Computed values

We ran MS2 on the magnesium nickel platinum sulfide Mg4NiPtS8 [C2/m, No. 12] (remark: doubtful: it includes the strain energy of another functional's geometry) and found that its energy of mixing ΔE_mix (reference states: Mg2NiS4 and Mg2PtS4, both in space group Imma) is 0.453 meV per atom.